Ti3InN [Pm-3m], Rh substituting for Ti, 1 in 24
functional: r2SCAN+rVV10
substitution energy: 0.89 eV

Si3Ge2Sn [Cm]
functional: vdW-DF2
computed smallest direct gap: 0.685 eV

Cr3Mo5N8 [Pmm2], B_i⁰, 32-atom supercell
functional: HSE06
density of states within about 0.4 eV of the Fermi level: 0.203 states/eV per atom
spin polarisation near the Fermi level: 27.53 %
net spin moment of the cell: 10.18 μB
largest spin moment on one atom: 2.734 μB

AsGa3N2 [P63mc]
functional: r2SCAN
lattice constant a: 3.428 Å
lattice constant c: 17.34 Å

Sr2CaCu3O6 [C2/m]
functional: PBEsol
formation energy: -1.80 eV per atom

Cs2K2ZnSb2 [R-3m], neutral Sb vacancy, 28-atom cell
functional: vdW-DF-C09
remark: doubtful: the moment doesn't fit the electron count, so bands are partly filled on this k-mesh
net spin moment of the cell: 0.750 μB
largest spin moment on one atom: 0.178 μB

Pt3Pd2Ga [C2/m], (010) surface, 8.4 Å film
functional: HSE06
density of states within about 0.2 eV of the Fermi level: 0.654 states/eV per atom

CaMnOS [Cmc21], neutral S vacancy, 32-atom cell
functional: r2SCAN
remark: not the ground state
computed widest gap near the Fermi level: 1.109 eV
computed gap between filled and empty levels: 1.109 eV

(010)-oriented Cu2O7V2 surface [Fdd2], d_slab = 10.2 Å
functional: PBEsol
remark: not the ground state
surface energy: 0.41 J/m²

hexagonal GdH3 [P-3c1]
functional: PBEsol+SOC
density of states within about 0.4 eV of the Fermi level: 0.031 states/eV per atom
largest spin moment on one atom: 6.760 μB
largest orbital moment on one atom, in size: 0.015 μB

CoFe7 [Pmmm], Au_Co, substituted fraction x = 1/4
functional: r2SCAN
remark: doubtful: it includes the strain energy of another functional's geometry
substitution energy: 0.66 eV

Ti3Fe5RuSi3 [Imm2]
functional: SevenNet-l3i5 (machine-learned potential)
shear modulus (Hill average): 61.07 GPa
Young's modulus (Hill average): 168.2 GPa
highest zone-centre vibration of the computed cell: 349.2 cm⁻¹
energy of mixing from TiFe2Si and TiRu2Si in the Fm-3m structure: 55.90 meV/atom
Poisson's ratio (Hill average): 0.377
longitudinal speed of sound in a polycrystal: 6.621 km/s

(100)-oriented Cs2F5OSb surface [I4mm], d_slab = 6.3 Å
functional: HSE06
computed band gap: 5.28 eV

ordered Zr0.5Ti0.5O2 [Cm]
functional: r2SCAN
energy of mixing from TiO2 and ZrO2 in the C2/m structure: 30.36 meV/atom

InGa3Al2N6 [C2]
functional: HISS+SOC
computed band gap: 3.93 eV

(100)-oriented AgAu4Pd4 surface [I4/mmm], d_slab = 16.9 Å
functional: r2SCAN
computed band gap: 0.00 eV

(010)-oriented Al5Co4Ir surface [Cmmm], d_slab = 10.1 Å
functional: HSE06
work function: 4.70 eV

La3RuSn, (010)-oriented film, slab thickness of about 7 Å, surface indexed in the ordered cell
functional: PBEsol+SOC
work function: 2.33 eV

IrRh4 [R-3m]
functional: optPBE-vdW
density of states within about 0.4 eV of the Fermi level: 1.299 states/eV per atom

NbIrCuAl [F-43m]
functional: PBEsol
formation energy: -0.49 eV per atom

ordered Mg0.5Cd0.25Hg0.25Te0.5Se0.5 [P1]
functional: r2SCAN
mean electron effective mass: 0.15 electron masses

ScAgGa [P-6m2], neutral Sc vacancy, 36-atom cell, from the pure elements
functional: r2SCAN-L
remark: doubtful: it includes the strain energy of another functional's geometry
formation energy: 2.10 eV

(11-20)-oriented BeNaP surface [P63/mmc], d_slab = 9.2 Å
functional: HSE06
computed band gap: 2.41 eV

AuIn3S8Sn2 [R3m], V_Sn⁰ (4-fold site), 28-atom supercell
functional: TM
density of states within about 0.4 eV of the Fermi level: 0.245 states/eV per atom

wurtzite-kesterite Ag2S4SiZn, Cu_Zn, substituted fraction x = 1/4
functional: rMS-RPBEl
remark: doubtful: it includes the strain energy of another functional's geometry
substitution energy: 1.56 eV

(010)-oriented Mo6NbW3 surface [P21/m], d_slab = 8.9 Å
functional: HSE12s
density of states within about 0.2 eV of the Fermi level: 0.611 states/eV per atom

FrCdI3 [C2/m]
functional: r2SCAN
hole mass (harmonic mean over directions): 0.979 m_e

Cu2GaRuSc4 [R-3m]
functional: HISS
density of states within about 0.4 eV of the Fermi level: 0.439 states/eV per atom

MgTi4S8 [R-3m], Cl substituting for S (3-fold site), 1 in 32
functional: GFN1-xTB (tight binding)
remark: doubtful: it relaxed to a cell whose proportions differ from the given one's by over 8%
density of states within about 0.4 eV of the Fermi level: 1.933 states/eV per atom

C5FTi6 [C2/m], V_Ti⁰ (site 1 of 2), vs. pure elements, 36 atoms/cell
functional: LDA
remark: doubtful: it includes the strain energy of another functional's geometry
formation energy: 6.95 eV

BrH3S [R3m]
functional: HSE06+D3
shear modulus (Hill average): 7.25 GPa
Young's modulus (Hill average): 18.24 GPa
elastic constant C11: 33.94 GPa
elastic constant C12: 11.74 GPa
elastic constant C13: 10.78 GPa
elastic constant C33: 9.32 GPa

(100)-oriented NbRh5 surface [Cmmm], d_slab = 5.7 Å
functional: r2SCAN
density of states within about 0.2 eV of the Fermi level: 1.433 states/eV per atom